Simulation summary

r²SCAN+rVV10 predicts that RbRu(NH3)6(ClO4)2Cl2 (R-3) has an onset of opposite-spin states below the top of the valence band of 0.46 eV and an opposite-spin conduction band edge above the CBM of 2.89 eV.

r²SCAN+U predicts that triclinic Fe3Cr2V(PO4)6 (P1, #1) has an onset of opposite-spin states below the top of the valence band of 1.63 eV and an opposite-spin conduction band edge above the CBM of 0.01 eV.